Simulation summary

r2SCAN predicts that BaAg2BSe4 (I-42m) has a mean atoms-in-molecules (AIM) charge on Ag of 0.32 e, a mean atoms-in-molecules (AIM) charge on Ba of 1.46 e, a mean atoms-in-molecules (AIM) charge on B of 0.88 e and a mean atoms-in-molecules (AIM) charge on Se of -0.74 e.
r2SCAN gives MnS2 (Fd-3m) a closest Mn–S contact distance of 2.35 Å.
r2SCAN+rVV10 predicts that Cs3Hg2CdBr9 (P-3m1) has an onset of interband transitions of 1.00 eV, a solar absorptance of an opaque sample of 85 %, a daylight transmission at 10 nm thickness of 85 %, a spectral width of the hyperbolic regime of 0.00 eV and an interband ε2 averaged over 800–2500 nm of 0.80.
HSE06 predicts that Mg2SeBr2 (P-3m1) has a calculated direct gap Eg^dir of 4.25 eV, a calculated band gap in the presence of spin-orbit coupling of 3.81 eV and a calculated lowest direct energy gap with spin–orbit effects of 4.10 eV.
r2SCAN gives Sr2Cu2Au (C2/m) a formation energy of -0.31 eV per atom.
HSE06 predicts that K3La3HfS8 (R-3m) has a calculated direct gap Eg^dir of 3.01 eV, a calculated band gap in the presence of spin-orbit coupling of 2.96 eV and a calculated lowest direct energy gap with spin–orbit effects of 2.96 eV.
r2SCAN predicts that SrCuSn3 (Cmcm) has an ε″ (interband, 3 eV) of 13 and an ε″ (interband, 5 eV) of 6.7.
HSE06 gives Ba2BiCu4O8 (Cmmm) a magnitude of the largest Cu magnetic moment within atomic spheres of 0.70 Bohr magnetons.